Simulation summary

Q: What does MACE-MPA-0 (machine-learned potential) give for substitutional gadolinium on the vanadium site (Gd_{V}) in AlB2-type vanadium diboride (1 out of 8)?
A: The substitution energy is 2.93 eV.